PBEsol run on rhombohedral ordered Ta1.5Nb1.5Pt (R32) finished: lowest zone-center optical phonon frequency (negative if imaginary) = 71.08 1/cm